Simulation summary

Q: What does r²SCAN+rVV10 give for Mg-Zr co-doped h-BN-like Al0.75Sc0.25N (4.17% Mg, 4.17% Zr of cation sites), constrained to be planar (zero pressure, one Al32Sc12Zr2Mg2N48 SQS)?
A: The ECN of Mg is 4.7, the average bond distance of Mg to its bonded neighbors is 2.112 angstrom, the ECN of N is 4.5 and the average bond distance of N to its bonded neighbors is 2.010 angstrom.